Simulation summary

[rev-vdW-DF2] Zn(acac) adsorbed on Ni(111), acac: acetylacetonate: sum of net atomic Bader charges over the adsorbate = 0.07 e, ΔΦ (after minus before adsorption) at one adsorbate per 0.85 nm² = -1.38 eV, highest-frequency harmonic mode of the adsorbate = 3111 cm^-1